Formula & Space group & System & measured & Functional & Remark & Result \\
\hline
AlGa$_2$As$_2$Sb & Imm2, No. 44 & neutral aluminum monovacancy, 30 atoms per supercell, pure elements as reference & - & PET-OMat-S (machine-learned potential) & - & E$_f$ 2.27 eV \\
Zn$_2$MgO$_3$ & Immm, No. 71 & neutral oxygen monovacancy (site 2 of 2), 30-atom supercell & - & PBEsol & - & mean outward NN displacement Δr around the defect -0.079 Å; maximum displacement of a host atom from its unrelaxed position 0.264 Å \\
InSb & - & (110)-oriented film, ca. 9 Å thick, outermost antimony exchanged for arsenic & - & PBE & - & E$_{vac}$ − E$_{CBM}$ 4.17 eV \\
GeC$_3$O$_8$ & C2, No. 5 & antimony-on-carbon substitution (site 2 of 2), site fraction 1/6 & - & PBEsol & - & energy of substitution -0.41 eV \\
HfSi$_3$O$_8$ & C2/m, No. 12 & neutral silicon monovacancy (site 2 of 2), 24 atoms per supercell, pure elements as reference & - & PBE & doubtful: it includes the strain energy of another functional's geometry & E$_f$ 13.19 eV \\
In3GaP3Sb & Pm & neutral P vacancy (next to 4 In), 32-atom cell & - & PBEsol & - & calculated occupied-unoccupied gap 0.000 eV \\
IrTiSi$_2$(010) surface & P2$_1$/m, No. 11 & 6.0 Å thick & - & PBEsol & - & DOS near E$_F$ (about ±0.2 eV) 0.707 states/eV per atom \\
trigonal Te & P3121 & neutral Te interstitial, 27-atom cell & - & PBE+D3(BJ) & - & calculated occupied-unoccupied gap 0.000 eV \\
PdSeS & Pca2$_1$, No. 29 & - & PdSeS (PdS2 type): band gap 0.65 eV & HSE06 & doubtful: the k-points may have missed a band edge, or a crossing of bands & calculated energy gap 0.25 eV \\
corundum-type In$_2$O$_3$(0001) surface & R$\bar{3}$c, No. 167 & 9.7 Å thick & bulk In2O3 (corundum (α), R-3c): optical gap 3.7 eV & PBEsol & - & calculated energy gap 1.45 eV \\
WTaS$_2$Se$_2$ & P3m1, No. 156 & neutral sulfur on the selenium site (next to 3 W), 24-atom supercell & - & vdW-DF-C09 & - & DOS near E$_F$ (about ±0.4 eV) 0.350 states/eV per atom \\
ordered In$_{0.5}$Ga$_{0.5}$S$_{0.25}$Se$_{0.75}$ & Cm, No. 8 & 2D slab, layer count 2 & - & PBE0@PBE & doubtful & E$_{vac}$ − E$_{CBM}$ 3.76 eV \\
In2AlAs3 & Cc & (010) surface, 6.4 Å film & - & PBE & - & calculated energy gap 0.47 eV \\
Hf3S4Se2 & C2/m & - & - & HSE06@PBE & - & calculated energy gap 1.43 eV \\
PbMgO$_3$ & R3c, No. 161 & silver-on-magnesium substitution, Ag doping level: 25% & - & HSE06 & - & calculated occupied-unoccupied gap 0.000 eV; total spin moment m$_s$ of the cell 1.074 μ_B; maximum local spin moment 0.487 μ_B \\
scheelite-type YAsO$_4$(001) surface & - & 5.6 Å thick & - & HSE06@PBE & - & valence band maximum below the vacuum level 8.71 eV \\